First-principles data

formula  space group  system  theory  volume [Å³/atom]
hexagonal YSeH  P-6m2  -1.2% uniaxial strain parallel to [11-20]  PET-OMAD-S+D3(BJ) (machine-learned potential)  15.3